(111)-oriented polar orthorhombic Hf₀.₅Zr₀.₅O₂ (space group Pca2_1) between short-circuited (0001)-oriented ruthenium electrodes (6 cation planes thick, ordered alloy, hcp Ru strained to fit the film, abrupt single-domain model, polarization counted from cubic fluorite, with 1/2 O added for each outermost cation at its top interface, polarized away from the top interface, at the interface that the polarization points toward) was studied in r2SCAN+rVV10 (remark: not checked against measurements), where its vertical distance between the outermost film cations and the electrode's surface plane equals 2.83 Å, its out-of-plane buckling of the electrode's atomic layer adjacent to the film equals 0.16 Å, its net charge of the nearer electrode half by Bader partitioning, normalised to interface area equals -0.62 e/nm², its mean Bader charge on the outermost oxygen atoms of the film equals -1.27 e and its largest outward offset of the film's O from its terminal cation layer equals 0.81 Å.